| Formula | Symmetry | Method | Remark | Bulk modulus [GPa] |
|---|---|---|---|---|
| FeCoNi₁₀ intermetallic | C2/m | MACE-MPA-0 (machine-learned potential) | - | 212 |
| yttrium copper telluride Y₂Cu₂Te | P-6m2 | DFT-PBEsol | - | 78 |
| KRbGeI₄ | Cmcm | PET-MAD-S 1.6+D3(BJ) (machine-learned potential) | - | 15 |
| Pd₃Al intermetallic | P4/mbm | EAM (force field) | doubtful | 153 |
| tantalum tungsten carbide Ta₃WC₃ | R3m | DFT-PBEsol | - | 315 |
| Mg3Ir2PdIn3 | P-62m | PET-OMat-S (machine-learned potential) | - | 96 |
| SnPtS₃Se | Cm | SevenNet-0+D3(BJ) (machine-learned potential) | - | 34 |
| yttrium scandium iridium boride YScIr₆B | F-43m | DFT-PBEsol | - | 259 |
| Y3CuO6 | P-1 | DFT-PBEsol | - | 149 |
| Pb₂Sn₂SeTe₃ | R-3m | PET-OMat-S (machine-learned potential) | - | 39 |
| yttrium scandium indium nitride YScInN₃ | P4/nmm | DFT-PBEsol | - | 180 |
| LaYCd₆ intermetallic | P4/mmm | DFT-PBEsol | - | 65 |
| Sc₄SiGe₃ | Cm | MACE-MPA-0 (machine-learned potential) | - | 89 |
| Zr2V3Al | R-3m | vdW-DF-cx | - | 141 |
| CoPd₇Pt intermetallic | Imm2 | EAM (force field) | - | 199 |
| Mg₆SiGe₃ | Amm2 | PET-OMAD-S (machine-learned potential) | - | 54 |